First-principles data

rev-vdW-DF2 predicts that a Si<sub>2</sub>Cl<sub>6</sub> adsorbate on Si-terminated NbSi<sub>2</sub>(10-12) bearing 5.2 I atoms nm⁻² (A = 1.53 nm²) has a maximum Cl–Si bond distance in the adsorbate of 2.06 Å and a Si–Si bond length in the adsorbate of 2.35 Å.

rev-vdW-DF2 predicts that SiHCl3 adsorbed on Si-terminated C54-TiSi2(111) precovered with 3.9 (Cp) per nm² (1.82 nm² cell) (remark: the layer has a lower arrangement that the search missed) has a maximum Cl–Si bond distance in the adsorbate of 2.05 Å and a Si–H bond length in the adsorbate of 1.48 Å.

rev-vdW-DF2 gives Si<sub>2</sub>Cl<sub>6</sub> on CO-covered, Si-terminated CoSi<sub>2</sub>(111) (CO coverage 3.6 nm⁻²) (A = 1.12 nm²) a maximum Cl–Si bond distance in the adsorbate of 2.06 Å and a Si–Si bond length in the adsorbate of 2.34 Å.